KScHfSnO6 (Pm, No. 6) by PW91 (remark: doubtful: the cell and its end members may not have kept one structure) → energy of mixing from KScSn2O6 and KScHf2O6 in the Pmm2 structure -2.762 meV/atom